Simulation summary

amorphous indium zinc oxide with an atomic In:Zn ratio of 1:2, In atom (bonded to 6 O; 3.81 Å from the defect) at interstitial H (charge -1; as H on metal; nearest metals Zn at 1.6 Å, In at 1.8 Å, Zn at 2.4 Å, Zn at 2.9 Å and Zn at 3.1 Å)
functional: DFT-r2SCAN
remark: not checked against measurements; a learned potential made the glass; usually not the lowest form at this charge; without the cell's charged background, about 0.2 eV higher per unit of positive charge; with the core hole its sign may differ
initial-state In 1s core-level binding energy shift relative to the In average in the defect-free film: -0.30 eV
In 1s binding energy shift in the initial-state approximation, relative to the same atom without the defect: -0.07 eV